Compound, Space group, Case, Theory, Remark, Result
AgCu5, P-62m, -, PET-MAD-S 1.6 (machine-learned potential), -, lowest ω_opt(Γ) (< 0 if imaginary) 106.7 cm-1
C4H8N10O8, P-1, P = 3 GPa, r2SCAN+D3(BJ), -, lowest ω_opt(Γ) (< 0 if imaginary) 70.17 cm-1
SnZn4O5, Immm, -, MACE-MPA-0 (machine-learned potential), -, lowest ω_opt(Γ) (< 0 if imaginary) -226.7 cm-1
Ba2ScTaO6, Pmm2, -, PBEsol, doubtful, lowest ω_opt(Γ) (< 0 if imaginary) -41.64 cm-1; mean electronic dielectric constant ε_∞ 5.138; zero-frequency electronic refractive index (directional average) 2.267
Ni3PdSn3, Cm, -, MACE-MPA-0 (machine-learned potential), -, lowest ω_opt(Γ) (< 0 if imaginary) 54.79 cm-1
RuIr4Ni, Amm2, -, SevenNet-l3i5 (machine-learned potential), -, lowest ω_opt(Γ) (< 0 if imaginary) 65.74 cm-1
CsS3Cl, R3m, -, AM05, -, lowest ω_opt(Γ) (< 0 if imaginary) -114.4 cm-1
CdSb2, I4122, -, LDA, -, lowest ω_opt(Γ) (< 0 if imaginary) 31.19 cm-1
Al3Ga3P2As4, P3m1, -, GFN1-xTB (tight binding), -, lowest ω_opt(Γ) (< 0 if imaginary) 33.94 cm-1
Cd4ZnS4Te, Imm2, -, PET-OMAD-S (machine-learned potential), -, lowest ω_opt(Γ) (< 0 if imaginary) 18.73 cm-1
HfTa2Co3Zn6, Cmm2, -, PET-OMat-S (machine-learned potential), -, lowest ω_opt(Γ) (< 0 if imaginary) 72.93 cm-1
K2CdSnBr6, R3, -, PBEsol, -, lowest ω_opt(Γ) (< 0 if imaginary) 33.15 cm-1
CrOsCo4Al2, R-3m, -, PET-OMat-S (machine-learned potential), -, lowest ω_opt(Γ) (< 0 if imaginary) 119.9 cm-1
Ni3AgCu2Al2, Pmmm, -, MACE-MPA-0 (machine-learned potential), -, lowest ω_opt(Γ) (< 0 if imaginary) 105.0 cm-1
Mg3RuPd2InGa2, Amm2, -, PET-MAD-S 1.6 (machine-learned potential), -, lowest ω_opt(Γ) (< 0 if imaginary) 85.09 cm-1
CaLaN, P4/nmm, -, SevenNet-0 (machine-learned potential), doubtful: it relaxed to a cell whose proportions differ from the given one's by over 8%, lowest ω_opt(Γ) (< 0 if imaginary) 46.68 cm-1
Sr2NiO3I, P4/nmm, -, PET-OMat-S (machine-learned potential), -, lowest ω_opt(Γ) (< 0 if imaginary) 29.49 cm-1
Sc3Fe2Cu, P4/mmm, -, MACE-MPA-0 (machine-learned potential), -, lowest ω_opt(Γ) (< 0 if imaginary) 74.97 cm-1
Nb5Pb, Cmmm, -, PBEsol, -, lowest ω_opt(Γ) (< 0 if imaginary) 81.09 cm-1
MoFeIrGe, F-43m, -, PBEsol, not the ground state, lowest ω_opt(Γ) (< 0 if imaginary) 149.4 cm-1
LiMgPt3Si, R3m, -, PET-OMAD-S (machine-learned potential), -, lowest ω_opt(Γ) (< 0 if imaginary) 40.05 cm-1
Zr3Bi2Sb, Cmcm, -, MACE-MPA-0 (machine-learned potential), -, lowest ω_opt(Γ) (< 0 if imaginary) 36.84 cm-1
Nb8CuNi3, C2/m, -, PBEsol, -, lowest ω_opt(Γ) (< 0 if imaginary) 103.7 cm-1
TiW2Re4, I4mm, -, PET-MAD-S 1.6 (machine-learned potential), -, lowest ω_opt(Γ) (< 0 if imaginary) 66.06 cm-1
KAgH3, I4/mmm, -, PET-OMat-S (machine-learned potential), -, lowest ω_opt(Γ) (< 0 if imaginary) 67.34 cm-1
B1 TlCl, -, -2% isotropic strain within the (110) plane, HSE06, -, lowest ω_opt(Γ) (< 0 if imaginary) 62.25 cm-1
InPO, C2/m, -, rev-vdW-DF2, -, lowest ω_opt(Γ) (< 0 if imaginary) 81.65 cm-1
Ni12InSi3, P4/mmm, -, PBEsol, -, lowest ω_opt(Γ) (< 0 if imaginary) 83.27 cm-1
ordered Cs1.5Rb0.5S, P-4m2, -, SevenNet-l3i5 (machine-learned potential), -, lowest ω_opt(Γ) (< 0 if imaginary) 20.55 cm-1
C5H3Br2N, Fmm2, -, BEEF-vdW, -, lowest ω_opt(Γ) (< 0 if imaginary) 24.95 cm-1
double perovskite Ba2MnWO6, Fm-3m, -, MACE-MPA-0 (machine-learned potential), not the ground state, lowest ω_opt(Γ) (< 0 if imaginary) 53.59 cm-1
PtSbSe, P3m1, -, PET-OMAD-S (machine-learned potential), -, lowest ω_opt(Γ) (< 0 if imaginary) 113.1 cm-1